Calculated properties

NbTaV₃ (Cm) / PBEsol / frequency of the lowest Γ-point optical mode (negative values denote imaginary frequencies): 135.3 cm-1
Cs₂P₂Si (Ibam) / PBEsol / frequency of the lowest Γ-point optical mode (negative values denote imaginary frequencies): 38.80 cm-1 / one-third of the trace of the high-frequency dielectric tensor: 5.854 / isotropically averaged refractive index n(λ → ∞): 2.419